Calculated properties

Compound	Space group	System	Functional	Remark	Result
tetragonal Cu2 Mg3 Tl1	P4/mmm	-	DFT-HSE06	-	formation energy from the elements -0.08 eV atom⁻¹
rhombohedral Br1 F2 Rb1	R-3m	(0001) in-plane biaxial strain of -0.75%	DFT-HSE06	-	calculated lowest direct band-gap energy E_dir 4.664 eV; E_strain 0.160 meV atom⁻¹; average in-plane normal stress (+ tensile, − compressive) -0.127 GPa
monoclinic Al1 N2 Sc1	C2/m	-	DFT-r2SCAN	without LO-TO splitting	maximum zone-center phonon frequency (no LO-TO splitting) 784 cm-1
orthorhombic Ni5 Pd1	Cmmm	-	r2SCAN+rVV10	-	mean density of states in a window of roughly ±0.2 eV centred on E_F 1.240 states/eV per atom; spin polarisation in the vicinity of the Fermi level -76.72 %; maximum local spin moment 0.838 Bohr magnetons
monoclinic Nb1 O7 Sr2 Ta1	Cm	-4.5% biaxial (001) strain at constant perpendicular cell length	SevenNet-l3i5 (machine-learned potential)	-	E_strain 46.16 meV atom⁻¹; average in-plane normal stress (+ tensile, − compressive) -10.12 GPa
rhombohedral Bi1 Ca2 I1	R-3m	-	DFT-r2SCAN	-	conduction-band effective mass 0.41 m0
orthorhombic Ag1 Cu1 Fr2 Se4 Ti1	C222	-	PET-MAD-S 1.6+D3(BJ) (machine-learned potential)	without LO-TO splitting	maximum zone-center phonon frequency (no LO-TO splitting) 316 cm-1
CsKAuBi	Ama2	-	DFT-HSE06	-	formation energy from the elements -0.47 eV atom⁻¹